Computed values

HSE06 run on hcp Cd in P6_3/mmc, uniaxially strained by -2.25% along [11-20], zero transverse strain finished: softest optical mode frequency at q = 0 (negative if unstable) = 41.84 cm^-1
PBEsol run on PbGe3C2 in P3m1, at 5 GPa finished: softest optical mode frequency at q = 0 (negative if unstable) = 56.81 cm^-1
PBEsol run on CsGaTe2 in P4_2/m finished: softest optical mode frequency at q = 0 (negative if unstable) = 15.12 cm^-1, one-third of the trace of the high-frequency dielectric tensor = 4.147, isotropically averaged refractive index n(λ → ∞) = 2.036
PBEsol run on ordered PbSbO2Br0.5Cl0.5 in Amm2, [001] axis strained uniaxially by +0.8% finished: softest optical mode frequency at q = 0 (negative if unstable) = 59.54 cm^-1, one-third of the trace of the high-frequency dielectric tensor = 6.148, isotropically averaged refractive index n(λ → ∞) = 2.479
MACE-MPA-0 (machine-learned potential) run on TiZn2Si in P4/mmm, +1% equibiaxial strain in (001) finished: softest optical mode frequency at q = 0 (negative if unstable) = 134.7 cm^-1
PET-OMat-S (machine-learned potential) run on Zr2Ir3Ga2 in R-3m finished: softest optical mode frequency at q = 0 (negative if unstable) = 64.54 cm^-1
r2SCAN run on Be2SeTe in I-42d, +2.25% biaxial strain in the (100) plane, other dimensions held finished: softest optical mode frequency at q = 0 (negative if unstable) = 115.8 cm^-1, one-third of the trace of the high-frequency dielectric tensor = 6.256, isotropically averaged refractive index n(λ → ∞) = 2.501
PBEsol run on Ba2ZrPtO6 in Fm-3m finished: softest optical mode frequency at q = 0 (negative if unstable) = 113.7 cm^-1, one-third of the trace of the high-frequency dielectric tensor = 6.010, average κL at room temperature = 7.977 W m-1 K-1, κl,avg (300 K, no isotope scattering) = 8.035 W m-1 K-1, isotropically averaged refractive index n(λ → ∞) = 2.451, ne − no = 0.000